Calculated properties

r²SCAN run on Mn6SiGe (P4/mmm) (remark: doubtful: the cells may be in different spin or electronic states, so their differences needn't come from the stated change) finished: electronic density of states near the Fermi level (within about 0.4 eV) = 0.611 states/eV per atom, spin polarization around the Fermi energy = 32.09 %, maximum local spin moment = 3.236 Bohr magnetons, formation energy referenced to the Fm-3m phases of Mn3Ge and Mn3Si = 11.75 meV/atom
r2SCAN+rVV10 run on Ni2Cu (I41/amd), (001) surface, 10.5 Å film finished: total magnetic moment per atom = 0.40 μB per atom
GAM run on GaAuPt6 (P4/mmm, tetragonal), neutral gallium monovacancy, relative to the pure elements, supercell of 32 atoms (remark: doubtful: it includes the strain energy of another functional's geometry) finished: defect formation energy = 3.07 eV
r²SCAN run on GaAlLi2TeSe3 (P1, triclinic) finished: formation enthalpy = -1.07 eV atom⁻¹
PET-OMAD-S (machine-learned potential) run on A15 PtTi3, platinum-site molybdenum, substitution level 1/8 finished: ΔE_sub = 2.66 eV
HISS run on In2AgSbTe2(100) (Cmc2_1, orthorhombic), 13.7 Å thick film (remark: doubtful: it includes the strain energy of another functional's geometry) finished: surface energy γ = 0.23 J m-2
rev-vdW-DF2 run on PtSnSe4 (P-3m1, trigonal), neutral selenium-on-platinum antisite defect, relative to the pure elements, supercell of 24 atoms finished: defect formation energy = 1.59 eV
PBEsol run on GaZnHf4N2 (P-6m2, hexagonal), zinc-site cadmium, substitution level 1/4 finished: ΔE_sub = 0.21 eV
WC run on CoPdO2 delafossite, cobalt-site gold, substitution level 1/7 finished: electronic density of states near the Fermi level (within about 0.4 eV) = 0.448 states/eV per atom
r2SCAN+rVV10 run on ZnSnS2 (P6_3mc, hexagonal), isolated sheet, thickness of 3 layers finished: avg. NN distance rNN = 2.430 Å, thickness between the outermost atoms = 19.84 Å, average layer spacing d_avg = 7.650 Å
MS0 run on BiLa2O2 (I4/mmm, tetragonal) finished: electronic density of states near the Fermi level (within about 0.4 eV) = 0.153 states/eV per atom
LDA run on HfZr2S6, Sb substituting for Hf in a sheet, 1 in 4 (remark: doubtful) finished: WF = 6.44 eV
HSE06 run on InZnPt(110) (F-43m, cubic), 10.9 Å thick film (remark: doubtful: it includes the strain energy of another functional's geometry) finished: surface energy γ = 0.94 J m-2
r2SCAN+D3(BJ)-ATM run on elpasolite NaCs2SbCl6, neutral interstitial lithium atom, relative to the pure elements, supercell of 30 atoms finished: defect formation energy = -0.57 eV
AK13 run on Li4S3OH4 (Pm, monoclinic) finished: average high-frequency dielectric constant = 2.537, polarization-averaged long-wavelength refractive index = 1.593
PBEsol run on SnAgGe2Te4 (P2/m, monoclinic) finished: electronic density of states near the Fermi level (within about 0.4 eV) = 0.387 states/eV per atom